Simulation summary

PBEsol run on equiatomic cobalt-iron (CoFe) in Pm-3m, in shear on (112) along [-1-11], other stresses relaxed finished: distance between the Co-Co neighbours that the load stretches most (at 0% shear strain) = 2.802 Å, distance between the Co-Co neighbours that the load stretches most (at 1.4% shear strain) = 2.825 Å, distance between the Co-Co neighbours that the load stretches most (at 3.5% shear strain) = 2.861 Å, distance between the Co-Co neighbours that the load stretches most (at 7% shear strain) = 2.922 Å, distance between the Co-Co neighbours that the load stretches most (at 10.5% shear strain) = 2.983 Å, distance between the Co-Co neighbours that the load stretches most (at 14% shear strain) = 3.047 Å